crystal  space group  case  theory  remark  result
Cs2VMnF6  Fm-3m  -  SevenNet-0 (machine-learned potential)  -  volume per atom 16.7 Å3/atom
BaSrLuBiO6  F-43m  -  OFR2  -  volume per atom 15.1 Å3/atom
pyrite-type GeN2  -  -  TASK  -  computed electronic band gap 3.41 eV
BaSrCaMoO6  F-43m  -  HSE  -  computed electronic band gap 3.52 eV
SrScGa  P4/nmm  -  PET-OMAD-S (machine-learned potential)  without LO-TO splitting  maximum zone-center phonon frequency (no LO-TO splitting) 202 cm-1
SnSi2C3  Imm2  -  r²SCAN  -  ΔH_f 0.05 eV atom⁻¹
AuAlS2  P42/m  -  r²SCAN  -  a 5.961 Å; cell parameter along the c axis 6.024 Å; crystallographic density D_x 4.468 g cm⁻³; mean nearest-neighbour distance 2.294 Å
Li6SbAs  P4/nmm  superlattice period 2 + 2  GGA-PBEsol  -  ΔH_f -0.66 eV atom⁻¹
Nb3TiC2Ge2  P3m1  -  GGA-PBEsol  -  electron-phonon resistivity at 300 K 26.9 uOhm cm
Pd2Cd3  P-3m1  -  GGA-PBEsol  -  volume per atom 19.1 Å3/atom
In2ZrBr6  P-3m1  -  r2SCAN+rVV10  -  volume per atom 32.1 Å3/atom
RhGa2In  I-4m2  -  GGA-PBEsol  without LO-TO splitting  maximum zone-center phonon frequency (no LO-TO splitting) 183 cm-1
MgCd6Se6Te  R3m  -  r²SCAN  -  lowest optical-branch frequency at the BZ center (negative for an imaginary mode) 18.42 cm-1
Sr2PdPtGe6  Amm2  -  GGA-PBEsol  -  D(E) averaged from about 0.4 eV below to about 0.4 eV above E_F 0.327 states/eV per atom; VRH shear modulus G 35.44 GPa; VRH Young's modulus 93.39 GPa; maximum phonon frequency at Γ (simulation cell) 240.4 cm-1; mixing enthalpy with respect to I4mm SrPdGe3 and I4mm SrPtGe3 1.233 meV/atom; Poisson's ratio (Voigt–Reuss–Hill average) 0.318
rocksalt BaO  Fm-3m  +2.4% biaxial strain parallel to (001)  r²SCAN  -  volume per atom 22.0 Å3/atom
MgHg2Zn3Te6  P3m1  -  DD-RSH-CAM  -  computed electronic band gap 1.36 eV